DFT results

InN3SiSn (P6_3) by r²SCAN+rVV10 => mean atomic volume 15.9 Å³/atom
Bi2O6Ru (P-1) by DFT-HSE06 => calculated smallest valence-to-conduction band separation at the same k-point 1.77 eV
Ag5NOPSb (Pmma) by r²SCAN+rVV10 => mass per unit volume 7.22 g/cm3, signed distance to the hull of all other phases (positive above) 276 meV atom⁻¹, cohesive energy per atom 3.48 eV atom⁻¹, electronic DOS g(EF) 0.23 per eV per atom
NbSn2Te6 (P2) by r²SCAN+rVV10 => heat of formation -0.30 eV atom⁻¹